Computed values

Within HSE06 hybrid DFT, Ca3SiO [Imma, #74] (-1% biaxial strain in the (001) plane) is found to have a lowest optical-branch frequency at the BZ center (negative for an imaginary mode) of 19.31 1/cm.

GaPTe2 [R-3m, #166] was studied in DFT (PBEsol), where its volume per atom equals 24 Å³ per atom.

Ga4AlAs2N3 [P1, #1] was studied in DFT (PBEsol), where its formation enthalpy equals -0.4 eV atom⁻¹.

Within DFT-LDA, Al4C2SSe [I-4, #82] is found to have a CBM effective mass of 0.31 mₑ.

Within DFT (PBEsol), LiAlTe2 [P-3m1] is found to have a direction-averaged n(0) of 3.295.

Within BEEF-vdW, Ca8N2P2TeSe [Amm2, #38] is found to have a calculated band-gap energy of 0.9 eV.

Within DFT (PBEsol), LuWO4 [P2/c] (+1.6% biaxial strain in the (010) plane) is found to have a volume per atom of 12 Å³ per atom.

Within r2SCAN+rVV10, MoRu [Pmmn, #59] is found to have an average DOS within approximately ±0.4 eV of the Fermi level of 0.907 states/eV per atom.

Within DFT (PBEsol), CaLaZnNbO6 [P1] (remark: without LO-TO splitting) is found to have an ω_max(Γ) of 755 1/cm.

PtRh3 [Cmmm, #65] was studied in DFT-LDA, where its formation enthalpy equals 0.0 eV atom⁻¹.

CaAl2As2 [R-3m] was studied in DFT-LDA, where its volume per atom equals 22 Å³ per atom.

Ba2MgCd3Ge4 [C222, #21] (+1% biaxial strain in the (001) plane) was studied in r2SCAN meta-GGA, where its d_max from Mg to its first coordination shell equals 2.776 Å and its lattice strain perpendicular to the (001) planes equals -0.804 %.

CsRbLi2S2 [P4mm, #99] was studied in optB88-vdW, where its CBM effective mass equals 0.33 mₑ.

Within HSE06 hybrid DFT, Ti3Mo3Ge2Si [P-62m, #189] is found to have a lowest optical-branch frequency at the BZ center (negative for an imaginary mode) of 120.4 1/cm.

α-cadmium sulfate was studied in DFT (PBEsol) (remark: without LO-TO splitting), where its ω_max(Γ) equals 1114 1/cm.

Within LC-ωPBE, LaCu2BiO2Se2 [P4mm, #99] (+1.5% biaxial strain in the (100) plane) is found to have a calculated band-gap energy of 5.3 eV.